aqueous [Ag(NH3)3]⁺ (distorted T-shaped, singlet) was studied in B3LYP-D4/C-PCM with no outer waters, where its shortest bond length from Ag to ammonia equals 2.217 Å and its longest bond length from Ag to ammonia equals 2.493 Å.